First-principles data

Formula & Symmetry & Theory & Incompressibility [GPa] \\
\hline
In5As3Se3 & Pmm2 & r2SCAN & 36 \\